Computed values

r2SCAN with a full core hole gives an O atom (neighbours Zn at 1.98 Å (which has 5 O), In at 2.06 Å (5 O), In at 2.24 Å (6 O)) in amorphous In-Zn-O with In:Zn = 2:1 (sample 3, generated by quenching, no defect introduced, smeared by 1 eV, energy axis anchored to the peak position measured for ZnO) (remark: not checked against measurements; a learned potential made the glass) a maximum cross-section σ_max of the 1st of 2 O K-edge absorption peaks of 0.83 Mb and an O K-edge absorption cross section at the 2nd of 2 peaks of 0.66 Mb.
r2SCAN with a full core hole gives an O atom (neighbours Ga at 1.87 Å (which has 4 O), Zn at 1.89 Å (4 O), Zn at 2.02 Å (4 O)) in amorphous Ga-Zn-O with Ga:Zn = 1:2 (defect-free quenched model 4 in its rearranged, lower-energy state, convolved with a 1 eV broadening function, energy axis calibrated on the observed ZnO peak) (remark: not checked against measurements; a learned potential made the glass) a maximum cross-section σ_max of the 1st of 3 O K-edge absorption peaks of 1.29 Mb, an O K-edge absorption cross section at the 2nd of 3 peaks of 0.58 Mb and an O K-edge absorption cross section at the 3rd of 3 peaks of 0.49 Mb.